Simulation summary

Q: What does LDA give for Al1 B3 N6 Sc2 (space group P3m1, #156)?
A: The energy of formation is -0.85 eV per atom.

Task: estimate the PBE result for InBPBi (space group Pmm2).
Answer: energy of formation 0.21 eV per atom

Task: estimate the r2SCAN result for Pb2HgSTe2 (space group P3m1) (on the lattice of Cd2HgSTe2).
Answer: calculated band gap 0.16 eV

Task: estimate the PBEsol result for Nb1 O6 Ru1 Sr2 (space group C2/m, #12) ((001) biaxial strain, ε = +1.6%).
Answer: net moment 0.10 μB per atom

Q: What does PBEsol give for Al1 Ga1 In2 O6 (space group R3, #146)?
A: The lattice constant a is 5.232 Å, the lattice constant c is 13.75 Å, the density is 6.454 g/cm³ and the mean distance to the nearest neighbour is 1.976 Å.

Q: What does PET-OMat-S (machine-learned potential) give for Pd2 Se3 Te1 (space group P2_1, #4) (under uniaxial strain of -0.5% in the [001] direction)?
A: The volume is 21.8 Å³ per atom.

Task: estimate the HSE06 result for Cd1 Cs2 Fe1 Ge6 N6 (space group Fm-3m, #225).
Answer: calculated smallest direct gap 2.954 eV

Q: What does MACE-MPA-0 (machine-learned potential) give for CdSn4S5 (space group I4/mmm) (+1.5% biaxial strain in the (001) plane)?
A: The volume is 26.4 Å³ per atom.

Q: What does PBEsol give for S3 W1 (space group P4/nmm, #129)?
A: The Young's modulus (Hill average) is 38.28 GPa and the Poisson's ratio (Hill average) is 0.323.

Q: What does RPBE give for Al2 In1 O6 Sc1 (space group R3, #146) ((11-20) biaxial strain, ε = -1%)?
A: The calculated smallest direct gap is 3.132 eV.

Task: estimate the PBE result for Co1 Ru1 Si2 (space group P4mm, #99).
Answer: density of states within about 0.2 eV of the Fermi level 0.621 states/eV per atom and mean Fermi velocity 2.679 10⁵ m/s

Task: estimate the LDA result for Mg1 O2 Pb1 (space group P4mm, #99).
Answer: elastic constant C11 117.7 GPa, elastic constant C12 94.67 GPa, elastic constant C13 16.62 GPa, elastic constant C33 15.38 GPa and elastic constant C44 0.19 GPa